{"formula": "amorphous Ga-Zn oxide (Ga:Zn = 2:1)", "case": "O atom (neighbours Ga at 1.84 Å (which has 3 O), Ga at 1.86 Å (4 O), Zn at 1.97 Å (4 O); 2.79 Å from the defect) at an O vacancy (charge +1; the missing O was bonded to 2 Ga and 1 Zn; nearest metals Ga at 1.6 Å, Zn at 2.0 Å, Ga at 2.5 Å, Zn at 2.9 Å and Ga at 3.1 Å)", "xc": "LAK on r2SCAN geometries", "remark": "not checked against measurements; a learned potential made the glass; this form is never the stable one in HSE06", "isotropic ¹⁷O hyperfine coupling [MHz]": -61.6, "principal ¹⁷O hyperfine value (smallest in size) [MHz]": -52.8, "principal ¹⁷O hyperfine value (middle in size) [MHz]": -53.1, "principal ¹⁷O hyperfine value (largest in size) [MHz]": -79.0}
{"formula": "amorphous phase of In-Ga-Zn-O with 1:3:2 cation stoichiometry", "case": "O atom (neighbours Ga at 1.80 Å (which has 3 O), Zn at 1.92 Å (4 O), Ga at 1.95 Å (5 O); 2.48 Å from the defect) at an O vacancy (charge +1; the missing O was bonded to 2 In, 1 Ga and 1 Zn; nearest metals In at 1.7 Å, Ga at 1.8 Å, Zn at 2.6 Å, In at 2.6 Å and Ga at 3.7 Å)", "xc": "HSE06 on r2SCAN geometries", "remark": "not checked against measurements; a learned potential made the glass; this form is never the stable one in HSE06", "isotropic ¹⁷O hyperfine coupling [MHz]": -18.0, "principal ¹⁷O hyperfine value (smallest in size) [MHz]": -5.2, "principal ¹⁷O hyperfine value (middle in size) [MHz]": -5.6, "principal ¹⁷O hyperfine value (largest in size) [MHz]": -43.2}
{"formula": "amorphous InGaZnO4", "case": "O atom (neighbours Zn at 1.89 Å (which has 4 O), Ga at 1.97 Å (6 O), In at 2.19 Å (6 O), In at 2.34 Å (7 O); 2.52 Å from the defect) at interstitial H (charge 0; as H on metal; nearest metals Zn at 1.8 Å, Zn at 2.3 Å, In at 3.2 Å, Ga at 3.2 Å and In at 3.3 Å)", "xc": "LAK on r2SCAN geometries", "remark": "a learned potential made the glass; the structure isn't a minimum in HSE06; this form is never the stable one in HSE06", "isotropic ¹⁷O hyperfine coupling [MHz]": -37.5, "principal ¹⁷O hyperfine value (smallest in size) [MHz]": -18.4, "principal ¹⁷O hyperfine value (middle in size) [MHz]": -18.6, "principal ¹⁷O hyperfine value (largest in size) [MHz]": -75.4}
{"formula": "a-In-Zn-O (cation ratio In:Zn = 1:2)", "case": "O atom (neighbours Zn at 1.96 Å (which has 4 O), Zn at 2.02 Å (4 O), Zn at 2.02 Å (5 O), In at 2.16 Å (5 O); 2.48 Å from the defect) at interstitial H (charge 0; as H on metal; nearest metals Zn at 1.7 Å, In at 2.1 Å, In at 2.5 Å, Zn at 2.9 Å and Zn at 3.0 Å)", "xc": "HSE06 on r2SCAN geometries", "remark": "a learned potential made the glass; the structure isn't a minimum in HSE06; this form is never the stable one in HSE06", "isotropic ¹⁷O hyperfine coupling [MHz]": -27.8, "principal ¹⁷O hyperfine value (smallest in size) [MHz]": -2.6, "principal ¹⁷O hyperfine value (middle in size) [MHz]": -2.6, "principal ¹⁷O hyperfine value (largest in size) [MHz]": -78.3}